{"compound": "Fr2Pu3S6", "space_group": "C2/m", "method": "r²SCAN+rVV10", "net spin moment (with spin-orbit coupling) [μB per formula unit]": 13.55}
{"compound": "Y2ScRhAl3Si2", "space_group": "Amm2", "method": "r²SCAN", "colour CIELAB (L*)": 75, "colour CIELAB (a*)": 2, "colour CIELAB (b*)": -2, "colour CIELAB (C*)": 3}